{"formula": "intermetallic Sr3Ca3Ag4Zn2", "sg": "C2/m", "xc": "HSE", "density of electronic states g(E) within roughly 0.4 eV on either side of the Fermi level [states/eV per atom]": 0.657, "ω_max(Γ) of the simulation cell [1/cm]": 152.5}